crystal & symmetry & case & functional & remark & result \\
\hline
cubic Ag2O & Pn-3m & F substituting for O, 1 in 8 & LAK & doubtful: it includes the strain energy of another functional's geometry & substitution energy -0.71 eV \\
MoS4Sn & P-6m2 & P-for-S substitution (next to 3 Mo), substitution level 1/16 & MS2 & doubtful & total spin moment per cell 0.042 μ_B; maximum atom-resolved spin moment 0.010 μ_B \\
Al2GaInSb4 & P3m1 & neutral In-on-Ga antisite defect, 32 atoms per supercell & PBEsol & - & average nearest-neighbor outward relaxation at the defect site 0.114 angstrom; maximum host-atom displacement 0.159 angstrom \\
Ga3AlAs2P2 & Cm & (010) surface, 5.9 Å film & PBEsol & - & valence band maximum below the vacuum level 5.29 eV \\
LiNaO & P63/mmc & neutral O self-interstitial, pure-element reservoirs, 24-atom supercell & MACE-MPA-0 (machine-learned potential) & - & formation energy E_f -0.48 eV \\
Hf3Ge2 & P4/mbm & neutral Hf vacancy (6-fold site), 30-atom cell, Hf-rich & r2SCAN & doubtful: it includes the strain energy of another functional's geometry & formation energy E_f 3.42 eV \\
AgAu2Li & F222 & - & PBE & - & electronic DOS in a window of about ±0.4 eV centered on the Fermi energy 0.266 states/eV per atom; LiAg3–LiAu3 mixing energy (I4/mmm endmembers as reference) -30.81 meV atom⁻¹ \\
NbP & I41md & (1 1 0) surface plane, film 4.7 angstroms in thickness & rev-vdW-DF2 & - & WF 4.90 eV \\